Simulation summary

crystal & symmetry & method & heat of formation [eV/atom] \\
\hline
LaPd2GeSb & P4/nmm, tetragonal & r2SCAN+rVV10 & -1.0 \\